the coincidence interface of Al-terminated θ-CuAl2(001) with O-terminated α-quartz SiO2(0001) (matched at 3:5 surface cells, rotated by 15°, SiO2 strained by 3.5% and -0.4%) was studied in DFT-PBEsol (remark: not checked against measurements; an idealized interface; the partner is strained, as a thick film wouldn't be; a lower structure may exist; the partner has distorted; the bare oxygen-rich face may have a lower form), where its work of cleavage in CuAl2, interfacial layer retained at the interface equals 2.55 J/m^2. the coincidence interface of Al-terminated θ-CuAl2(001) with TiN(001) (matched at 1:4 surface cells, rotated by 0°, TiN strained by 0.3% and 0.3%) was studied in DFT-r2SCAN (remark: not checked against measurements; an idealized interface), where its work of cleavage in CuAl2, interfacial layer retained at the interface equals 2.53 J/m^2. Within RPBE, the coincidence interface of Al-terminated θ-CuAl2(001) with N-terminated WC-type TaN(0001) (matched at 3:15 surface cells, rotated by 15°, TaN strained by 0.1% and -3.7%) (remark: not checked against measurements; an idealized interface; the partner is strained, as a thick film wouldn't be; a lower structure may exist) is found to have a work of cleavage in CuAl2, interfacial layer retained at the interface of 2.02 J/m^2.